Task: estimate the GGA-PBEsol result for the band of the rock of SiH3 bonded to Si (mixed with the motion of the slab's own bonds; 2 modes per cell) at the reacting site after the step SiH4(g) → SiH3* + H* (at two bonded surface atoms (bare Si and bare Si)) on otherwise hydrogen-covered silicon (110) face (1.3 nm² cell) (remark: the product may have lower forms).
Answer: harmonic freq. (intensity-weighted avg.) 499 cm-1